Simulation summary

HSE06 (partly with r²SCAN force constants) + T-matrix and Boltzmann transport run on rhombohedral ZnInGaO4 (R3m), substitutional Er on the Ga site (ErGa), ordered structure, neutral defects, concentration 1 × 10²⁰ cm⁻³, directionally averaged (remark: the same calculation in r2SCAN missed its lab check; the real, disordered material conducts heat much less well) finished: lattice thermal conductivity at 200 K = 33.3 W/(m K), lattice thermal conductivity at 400 K = 15.1 W/(m K), lattice thermal conductivity at 600 K = 9.91 W/(m K)
PBEsol (partly with r²SCAN force constants) + T-matrix and Boltzmann transport run on 2H-AlN, interstitial O (O_i), q = +1, spin 1/2, defects at 1×10²⁶ m⁻³, phonon-electron scattering omitted, mean over crystal directions (remark: the same calculation in r2SCAN missed its lab check on dopants that give free carriers; the defect's scattering is probably a little low; leaves out scattering by the defect's spin or reorientation) finished: lattice thermal conductivity at 200 K = 238 W/(m K), lattice thermal conductivity at 400 K = 119 W/(m K), lattice thermal conductivity at 600 K = 82.5 W/(m K)
r²SCAN + T-matrix and Boltzmann transport run on wurtzite BeO, substitutional P on the O site (PO), defects of charge -1 at 1×10²⁰ cm⁻³, no scattering by free electrons or holes, mean over crystal directions (remark: this method missed its lab check on dopants that give free carriers; the defect's scattering is probably a little low; the change in the bonds probably reaches beyond the atoms calculated) finished: lattice thermal conductivity at 200 K = 268 W/(m K), lattice thermal conductivity at 400 K = 137 W/(m K), lattice thermal conductivity at 600 K = 95.6 W/(m K)
r²SCAN + T-matrix and Boltzmann transport run on zinc-blende AlAs (F-43m), substitutional O on the As site (OAs), q = -1, O relaxed off-site, no electron–phonon scattering, defect density 1e20 cm⁻³ (remark: this method missed its lab check on dopants that give free carriers; the defect's scattering is probably a little low) finished: lattice thermal conductivity at 200 K = 41.6 W/(m K), lattice thermal conductivity at 400 K = 25.9 W/(m K), lattice thermal conductivity at 600 K = 19.5 W/(m K)
HSE06 (partly with r²SCAN force constants) + Boltzmann transport (3- and 4-phonon and isotope scattering) run on rutile SnO2 (P4_2/mnm), orientationally averaged (remark: not checked against measurements) finished: lattice thermal conductivity at 200 K = 81.6 W/(m K), lattice thermal conductivity at 300 K = 47.7 W/(m K), lattice thermal conductivity at 400 K = 33.5 W/(m K), lattice thermal conductivity at 600 K = 21.0 W/(m K); vs lab value: thermal conductivity = 30.3 W/(m K) (ceramic, 311 K, 98% SnO2, bulk density 6.62 g/cm3)
r²SCAN + T-matrix and Boltzmann transport run on 4H-SiC (P63mc), interstitial Fe, 4H polytype, charge -2, no free-carrier scattering, 1e20 defects/cm³, averaged over directions (remark: this method missed its lab check on dopants that give free carriers; the defect's scattering is probably a little low) finished: lattice thermal conductivity at 200 K = 328 W/(m K), lattice thermal conductivity at 400 K = 142 W/(m K), lattice thermal conductivity at 600 K = 96.2 W/(m K)
HSE06 (partly with r²SCAN force constants) + T-matrix and Boltzmann transport run on cubic diamond (C), substitutional F (FC), defect charge +2, spin moment 1 μB, 1×10²⁰ defects per cm³, phonon-electron scattering not included (remark: the same calculation in r2SCAN missed its lab check on dopants that give free carriers; leaves out scattering by the defect's spin or reorientation; from a small supercell, whose images affect the defect strongly) finished: lattice thermal conductivity at 200 K = 1220 W/(m K), lattice thermal conductivity at 400 K = 522 W/(m K), lattice thermal conductivity at 600 K = 442 W/(m K)
PBEsol (partly with r²SCAN force constants) + T-matrix and Boltzmann transport run on zinc-blende AlP (F-43m), vacancy on Al's site, charge -3, no free-carrier scattering, 1e20 defects/cm³ (remark: the same calculation in r2SCAN missed its lab check on dopants that give free carriers; the defect's scattering is probably a little low; the change in the bonds probably reaches beyond the atoms calculated; a lower structure may have been missed; this charge state may not be the stable one) finished: lattice thermal conductivity at 200 K = 50.0 W/(m K), lattice thermal conductivity at 400 K = 28.2 W/(m K), lattice thermal conductivity at 600 K = 20.3 W/(m K)
r²SCAN + T-matrix and Boltzmann transport run on diamond-cubic Ge (Fd-3m), interstitial C (C_i), defect charge +1, spin moment 1 μB, 1×10²⁰ defects per cm³, phonon-electron scattering not included (remark: this method missed its lab check on dopants that give free carriers; leaves out scattering by the defect's spin or reorientation; rough, as its electronic state depends on the k-points) finished: lattice thermal conductivity at 200 K = 47.6 W/(m K), lattice thermal conductivity at 400 K = 27.5 W/(m K), lattice thermal conductivity at 600 K = 19.6 W/(m K)
HSE06 (partly with r²SCAN force constants) + T-matrix and Boltzmann transport run on diamond cubic Si (Fd-3m), Y on Si's site, charge +1, Y relaxed off the site, no free-carrier scattering, 1e20 defects/cm³ (remark: the same calculation in r2SCAN missed its lab check on dopants that give free carriers; rough, as its electronic state depends on the k-points) finished: lattice thermal conductivity at 200 K = 78.3 W/(m K), lattice thermal conductivity at 400 K = 46.0 W/(m K), lattice thermal conductivity at 600 K = 34.3 W/(m K)
PBEsol (partly with r²SCAN force constants) + T-matrix and Boltzmann transport run on zinc-blende GeSi, substitutional W on the Ge site (WGe), ordered structure, neutral charge state, 2 unpaired electrons, defect concentration 1×10²⁰ cm⁻³ (remark: the same calculation in r2SCAN missed its lab check; leaves out scattering by the defect's spin or reorientation; from a small supercell, whose images affect the defect strongly; the real, disordered material conducts heat much less well) finished: lattice thermal conductivity at 200 K = 50.8 W/(m K), lattice thermal conductivity at 400 K = 29.9 W/(m K), lattice thermal conductivity at 600 K = 22.2 W/(m K)
r²SCAN + T-matrix and Boltzmann transport run on zinc-blende InP, interstitial O (O_i), 1 × 10²⁰ neutral defects per cubic centimeter (remark: this method missed its lab check; rough, as an atom is too loosely held to be harmonic) finished: lattice thermal conductivity at 200 K = 33.7 W/(m K), lattice thermal conductivity at 400 K = 20.0 W/(m K), lattice thermal conductivity at 600 K = 14.0 W/(m K)
HSE06 (partly with r²SCAN force constants) + T-matrix and Boltzmann transport run on zinc-blende GaAs (F-43m), vacancy on As's site, charge +3, no free-carrier scattering, 1e20 defects/cm³ (remark: the same calculation in r2SCAN missed its lab check on dopants that give free carriers; the defect's scattering is probably a little low; a lower structure may have been missed; this charge state may not be the stable one) finished: lattice thermal conductivity at 200 K = 21.7 W/(m K), lattice thermal conductivity at 400 K = 14.0 W/(m K), lattice thermal conductivity at 600 K = 10.6 W/(m K)
r²SCAN + T-matrix and Boltzmann transport run on zinc-blende GaP, substitutional Cu on the Ga site (CuGa), charge -2, defect conc. 1E20 cm-3, w/o free-carrier scattering (remark: this method missed its lab check on dopants that give free carriers; the defect's scattering is probably a little low; the change in the bonds probably reaches beyond the atoms calculated) finished: lattice thermal conductivity at 200 K = 130 W/(m K), lattice thermal conductivity at 400 K = 61.5 W/(m K), lattice thermal conductivity at 600 K = 38.6 W/(m K)
PBEsol (partly with r²SCAN force constants) + T-matrix and Boltzmann transport run on rock-salt MgO, interstitial Cu (Cu_i), charge +1, defect conc. 1E20 cm-3, w/o free-carrier scattering (remark: the same calculation in r2SCAN missed its lab check on dopants that give free carriers; the defect's scattering is probably a little low; may not be converged in the phonon mesh; rough, as an atom is too loosely held to be harmonic) finished: lattice thermal conductivity at 200 K = 43.2 W/(m K), lattice thermal conductivity at 400 K = 26.5 W/(m K), lattice thermal conductivity at 600 K = 18.5 W/(m K)
HSE06 (partly with r²SCAN force constants) + T-matrix and Boltzmann transport run on cubic BN, interstitial Li (Li_i), charge +1, defect conc. 1E20 cm-3, w/o free-carrier scattering (remark: the same calculation in r2SCAN missed its lab check on dopants that give free carriers; the defect's scattering is probably a little low) finished: lattice thermal conductivity at 200 K = 1430 W/(m K), lattice thermal conductivity at 400 K = 493 W/(m K), lattice thermal conductivity at 600 K = 354 W/(m K)
r²SCAN + T-matrix and Boltzmann transport run on α-Al2O3 (R-3c), interstitial N (N_i), defects of charge -3 at 1×10²⁰ cm⁻³, no scattering by free electrons or holes, mean over crystal directions (remark: this method missed its lab check on dopants that give free carriers; the defect's scattering is probably a little low) finished: lattice thermal conductivity at 200 K = 47.3 W/(m K), lattice thermal conductivity at 400 K = 21.1 W/(m K), lattice thermal conductivity at 600 K = 14.6 W/(m K)
HSE06 (partly with r²SCAN force constants) + T-matrix and Boltzmann transport run on wurtzite ZnO (P6_3mc), substitutional P on the Zn site (PZn), defects of charge +3 at 1×10²⁰ cm⁻³, no scattering by free electrons or holes, mean over crystal directions (remark: the same calculation in r2SCAN missed its lab check on dopants that give free carriers; the defect's scattering is probably a little low) finished: lattice thermal conductivity at 200 K = 33.5 W/(m K), lattice thermal conductivity at 400 K = 18.7 W/(m K), lattice thermal conductivity at 600 K = 13.2 W/(m K)
PBEsol (partly with r²SCAN force constants) + T-matrix and Boltzmann transport run on zinc-blende GaSb (F-43m), C on Sb's site, charge -1, no free-carrier scattering, 1e20 defects/cm³ (remark: the same calculation in r2SCAN missed its lab check on dopants that give free carriers; the defect's scattering is probably a little low; the host's gap nearly or wholly closes in this functional) finished: lattice thermal conductivity at 200 K = 25.5 W/(m K), lattice thermal conductivity at 400 K = 14.0 W/(m K), lattice thermal conductivity at 600 K = 9.27 W/(m K)
r²SCAN + T-matrix and Boltzmann transport run on bixbyite In2O3, substitutional N on the O site (NO), charge state +3, 2 unpaired electrons, off-center N, free-carrier scattering neglected, defect concentration 1 × 10²⁰ cm⁻³ (remark: this method missed its lab check on dopants that give free carriers; the defect's scattering is probably a little low; leaves out scattering by the defect's spin or reorientation; rough, as an atom is too loosely held to be harmonic) finished: lattice thermal conductivity at 200 K = 11.7 W/(m K), lattice thermal conductivity at 400 K = 6.77 W/(m K), lattice thermal conductivity at 600 K = 5.00 W/(m K)
r²SCAN + T-matrix and Boltzmann transport run on beta-Si3N4 (P63/m), O on N's site, 2c (on the threefold axis) N site, charge -1, no free-carrier scattering, 1e20 defects/cm³, averaged over directions (remark: this method missed its lab check on dopants that give free carriers; the defect's scattering is probably a little low; this method makes the pure crystal's conductivity far too high) finished: lattice thermal conductivity at 200 K = 173 W/(m K), lattice thermal conductivity at 400 K = 85.4 W/(m K), lattice thermal conductivity at 600 K = 58.2 W/(m K)
HSE06 (partly with r²SCAN force constants) + T-matrix and Boltzmann transport run on wurtzite GaN, interstitial B (B_i), defects of charge +3 at 1×10²⁰ cm⁻³, no scattering by free electrons or holes, mean over crystal directions (remark: the same calculation in r2SCAN missed its lab check on dopants that give free carriers; the defect's scattering is probably a little low; from a small supercell, whose images affect the defect strongly) finished: lattice thermal conductivity at 200 K = 96.3 W/(m K), lattice thermal conductivity at 400 K = 56.2 W/(m K), lattice thermal conductivity at 600 K = 42.6 W/(m K)
HSE06 (partly with r²SCAN force constants) + T-matrix and Boltzmann transport run on β-Ga2O3, O vacancy, O_3c site (2 oct. Ga nearest neighbors), charge-neutral, defect conc. 1E20/cm³, directional avg. (remark: the same calculation in r2SCAN missed its lab check; a lower structure may have been missed; this charge state may not be the stable one) finished: lattice thermal conductivity at 200 K = 20.8 W/(m K), lattice thermal conductivity at 400 K = 10.1 W/(m K), lattice thermal conductivity at 600 K = 6.86 W/(m K)